First-principles data

Formula, System, Functional, Remark, Result
Si(111) covered by 1 ML H (one per top Si atom), "etch step (*Si)3SiH + H2(g) → (*Si)2SiH2 + *SiH (H2 breaking the Si-Si back bond), 1.15 nm² supercell", ωB97M-V//r2SCAN+rVV10, not checked against measurements, "ΔE_ads before reaction (negative if bound) -0.03 eV; energy of reaction, separated reactants to product 0.72 eV"
oxygen vacancy near the HfO₂/Si(001) interface, "0.3 Å into the amorphous HfO2 from interface 1, the upper (001) face of Si against HfO2, at a site bonded to 1 Hf + 2 Si, Fermi level at the VBM of Si, against O2 molecules", HISS, one site in one model; not checked against measurements, E_form(q = +1) 5.46 eV